Compound & Symmetry & Functional & Result \\
\hline
Hf2TiN & Immm & r²SCAN & real part ε$_1$ of the complex permittivity for 633 nm light 1.7; imaginary part of the dielectric constant at a wavelength of 633 nm 24 \\
Rb3H6TeO6Cl3 & R-3c & r²SCAN & Rb 4p PDOS per atom integrated over occupied states 6.0; band center ε_4p − E$_{VBM}$ of occupied Rb states -8.09 eV; H 1s PDOS per atom integrated over occupied states 0.3; band center ε_1s − E$_{VBM}$ of occupied H states -5.63 eV; Te 5s PDOS per atom integrated over occupied states 0.8; band center ε_5s − E$_{VBM}$ of occupied Te states -10.32 eV \\
triclinic Sr$_2$NiSe$_3$O$_9$ & P-1 & r2SCAN+U & hole effective mass at 17° from the b axis 8.9 m0; hole mass along an axis tilted 14° from [111] 22 m0; hole mass along an axis tilted 19° from [10−1] 42 m0 \\
orthorhombic PtSc$_4$C$_2$ & Cmcm & r²SCAN & nearest-neighbour Sc–C distance 2.28 Å; nearest-neighbour Sc–Pt distance 2.66 Å \\